Simulation summary

Sn₃Ge₂Si₃ (space group P3m1) was studied in PET-OMat-S (machine-learned potential), where its bulk elastic modulus equals 51 GPa.
CaNiCuSi₂ (space group I4̄m2) was studied in DFT-PBEsol, where its bulk elastic modulus equals 111 GPa.